Calculated properties

## alpha-aluminium oxide, hafnium substituting for aluminum (HfAl), q = -1
PBEsol (partly with r²SCAN force constants) + T-matrix results
remark: not checked against measurements; the defect's scattering is probably a little low; a charged defect's resonance can depend on the cell's size
lowest resonance frequency in phonon scattering from the phase shifts, including broad resonances: 3.2 THz